According to DFT-r2SCAN, Ag$_2$F$_6$Li$_2$Mg (C2/m, no. 12) has an average atomic basin volume of lithium from Bader analysis of 2.9 Å³, an average atomic basin volume of silver from Bader analysis of 18.4 Å³, an average atomic basin volume of magnesium from Bader analysis of 4.4 Å³ and an average atomic basin volume of fluorine from Bader analysis of 13.6 Å³.